Calculated properties

With hybrid DFT (HSE06), we obtain for Co$_{i}$ in c-Si (charge +1, spin 1, about Td symmetry, nucleus: Si with 4 Si at 2.35 to 2.39 Å and 1 Co at 2.43 Å, 2.43 Å from the atom with the most spin, mean of 4 alike) (remark: the isotropic part lacks core polarization) a Si-29 contact hyperfine constant of -6.26 MHz and an axial component b of the ²⁹Si hyperfine tensor (A∥ = a + 2b) of 1.06 MHz.